Calculated properties

| Compound | Symmetry | Case | Method | Surface energy γ [J/m^2] |
|---|---|---|---|---|
| (10$\bar{1}$0) hexagonal NiScTi surface | P$\bar{6}$2m, No. 189 | 14.5 Å film | SevenNet-0 (machine-learned potential) | 1.79 |